DFT results

DFT-r2SCAN predicts that CsRbNb2O6 (C2/m) has a magnetic moment of 0.0 μB/atom.
DFT-r2SCAN predicts that Ga2SnAs2Se (R3m) has a magnetic moment of 0.0 μB/atom.
DFT-PBE gives Mg(IO3)2 (P2_1) a magnetic moment of 0.0 μB/atom.
DFT-r2SCAN gives RbHg3Te (P-6m2) a magnetic moment of 0.0 μB/atom.
DFT-r2SCAN gives Bi2CoRhO6 (C2/m) a magnetic moment of 0.0 μB/atom.
r²SCAN+rVV10 predicts that PbB2O3F2 (C2/m) has a magnetic moment of 0.0 μB/atom.
DFT-r2SCAN gives LaPtAl (I4_1md) a magnetic moment of 0.0 μB/atom.
DFT-r2SCAN predicts that Na2TeO3 (P6_3) has a magnetic moment of 0.0 μB/atom.
DFT-PBE gives PbFCl-type EuOCl (P4/nmm) a magnetic moment of 2.0 μB/atom.
DFT-r2SCAN gives Ho3Hg (Pm) (remark: 4f moments left out) a magnetic moment of 0.1 μB/atom.
DFT-r2SCAN gives Be4MoO3N2 (Pmn2_1) a magnetic moment of 0.0 μB/atom.
r²SCAN+D4 predicts that PCl4 (P-42_1m) has a magnetic moment of 0.0 μB/atom.